scalar-relativistic MP2 run on neutral Ar atom interacting with a neutral Re atom in vacuum, lowest electronic state found, relative to the separate atoms (remark: not checked against measurements; lacks spin-orbit coupling, which matters here) finished: interaction energy ΔE_int at 2.8 Å = 0.379 eV, interaction energy ΔE_int at 3 Å = 0.204 eV, interaction energy ΔE_int at 3.25 Å = 0.079 eV, interaction energy ΔE_int at 3.5 Å = 0.016 eV
DFT-r2SCAN run on a Ge dangling bond (backed by three O) with added F near the interface of nitrided GeO2 on Ge(001), 5.1 Å into the amorphous GeO2 from interface 1 (remark: one site in one model; the defect moves or rebonds away from this site; the site was built around H, so may be tight; a lower structure may be missing; not checked against measurements) finished: passivation reaction energy ΔEr (products minus reactants, F2 molecules as the atom reservoir, EF at mid-gap of Ge) = -4.52 eV, energy of the passivation reaction consuming HF and liberating 1/2 H2, for a Fermi level in the middle of the Ge gap (negative values exothermic) = -1.70 eV
DFT (LDA) run on rutile TiO2 codoped with 2 La_Ti and 1 W_Ti per 8 f.u., lowest arrangement found, stress-free, space group P1 (remark: not checked against measurements; the rutile cell is partly reconstructed) finished: computed bandgap energy = 2.8 eV
r²SCAN+rVV10 run on amorphous SiOCN with 11 at.% H (Si40O40N18C10H14 model), one NO molecule, at one cell's bottleneck, in a ring of 10 Si, 2 C, 2 N and 6 O atoms, centred 2.16 Å from the nearest atom of the undisturbed glass, closest contact N to O 2.30 Å, at the transition state (remark: the glass is a bond-switching model; the search can miss sites where the gas takes an electron or reacts) finished: rigid-host harmonic ω_max of the guest = 1950 cm⁻¹, ω_harm of the guest (2nd highest mode, fixed host) = 270 cm⁻¹, 3rd highest harmonic eigenfrequency of the guest with the glass immobilised = 220 cm⁻¹, 4th highest harmonic vibrational wavenumber of the guest in the rigid glass = 190 cm⁻¹, 5th highest harmonic vibrational wavenumber of the guest in the rigid glass = 160 cm⁻¹